Calculated properties

Compound; System; Theory; Remark; Result
adsorbed H2O on clean In0.5Ga0.5As(110); undissociated, 0.69 molecules/nm²; r2SCAN+rVV10; the alloy is an ordered stand-in; "shortest O(adsorbate)-Ga(surface) bond length 2.14 Å; largest Δd(O-H) on adsorption 0.021 Å"
EtOH adsorbed on fluorinated β-Ga2O3(010), with 2.9 terminal F and 8.7 bridging F per nm²; undissociated, 0.73 molecules/nm²; r2SCAN+rVV10; the surface is metastable, as it has a lower form; "shortest O(adsorbate)-Ga(surface) bond length 1.95 Å; shortest hydrogen bond donated by the adsorbate's O-H group, H···F distance 1.55 Å; largest Δd(C-O) on adsorption 0.037 Å; largest Δd(O-H) on adsorption 0.036 Å; largest Δd(C-H) on adsorption -0.012 Å"